According to AM05, SrMgAgSn2 (I-4m2, #119) has a lowest zone-center optical phonon frequency (negative if imaginary) of 41.32 cm-1.